ordered TaAs0.75P0.25 (C2, monoclinic) by PBE => mean nearest-neighbour (NN) distance of arsenic for a coordination number of 6 2.615 Å, mean nearest-neighbour (NN) distance of phosphorus for a coordination number of 6 2.583 Å
V3AsP2 (Cmcm, orthorhombic) by PBEsol => mean nearest-neighbour (NN) distance of arsenic for a coordination number of 6 2.453 Å